First-principles data

HSE06 run on HfGe3O8 (space group P2) finished: strong-absorption edge at α = 10 × 10⁴ cm⁻¹ = 5.951 eV, reflectance at 589 nm = 10.80 %, index of refraction at 589 nm = 1.979, imaginary refractive index (589 nm) = 0.000, index of refraction at 193 nm = 2.397, imaginary refractive index (193 nm) = 0.243
vdW-DF3-opt1 run on HfPd5In4 (space group P4/mmm), (101) surface, 9.7 Å thick (remark: doubtful: it includes the strain energy of another functional's geometry) finished: γ_surf = 1.53 J/m2
HSE06 run on LaRhSb2 (space group C2/m), neutral La vacancy, 32-atom cell, μ_i = μ_i(pure element) (remark: doubtful: it includes the strain energy of another functional's geometry) finished: formation enthalpy = 3.96 eV
r²SCAN run on CaMgAu4In2 (space group R-3m), (11-20) surface, 4.8 Å film finished: average nearest-neighbour interatomic distance = 2.844 Å, height difference between the highest and lowest nuclei in the film = 2.933 Å, minimum interatomic distance = 2.781 Å
PBEsol+D3(BJ) run on K2CdGeSe4, film, in (100) orientation,, ≈8-Å-thick layer, indices in the ordered crystal's lattice basis finished: calculated band-gap energy = 1.55 eV
r²SCAN run on LaPd2GaGe (space group P4/nmm), (100) surface, 6.5 Å film finished: calculated band-gap energy = 0.00 eV
r²SCAN-L run on BaSrRu2O6 (space group I-42m), Bi replacing Ru, 1 in every 6 substituted (remark: doubtful: it includes the strain energy of another functional's geometry) finished: substitution energy = 0.49 eV
r²SCAN run on Cd5ZnS4Te2 (space group P3m1), Br replacing Te (site 2 of 2), 1 in every 8 substituted finished: lattice constant a = 4.252 Å, unit-cell parameter c = 21.06 Å, average of the 4 shortest interatomic distances from the doping site = 2.913 Å, volume change per atom = 0.133 %
PBEsol run on V5MnFe4 (space group P4/mmm), (110) surface, 4.0 Å thick finished: net magnetic moment μ = 0.01 μ_B/atom
LDA run on potassium pentavanadate (space group P31m), N replacing O (site 1 of 4), 1 in every 28 substituted finished: net spin magnetisation per cell = 1 μB, largest atomic spin magnetic moment = 0.860 μB
HSE06 run on GaAl2As3 (space group Pmn21), (100) surface, 8.0 Å film finished: electron affinity (EA) = 3.96 eV
HSE06 run on LaNb2O6 (space group C2/m), (110) surface, 11.0 Å film finished: calculated band-gap energy = 0.00 eV
PET-OMat-S (machine-learned potential) run on La2Pd2Cu (space group Immm) finished: average volume per atom = 22.5 Å^3/atom
SG4 run on Ti2NiAs (space group P21/m), (010) surface, 7.1 Å thick (remark: doubtful: it includes the strain energy of another functional's geometry) finished: γ_surf = 2.15 J/m2
TM run on MoCoNi (space group P3m1), (11-20) surface, 6.5 Å film finished: electronic density of states near the Fermi level (within about 0.2 eV) = 1.233 states/eV per atom, DOS spin polarization near E_F = -24.37 %, largest atomic spin magnetic moment = 1.484 μB
HSE06 run on Mo2WPt6Cu3 (space group Cmmm) (remark: doubtful: it includes the strain energy of another functional's geometry) finished: WPt2Cu–MoPt2Cu mixing energy (P4/mmm endmembers as reference) = -2.197 meV atom⁻¹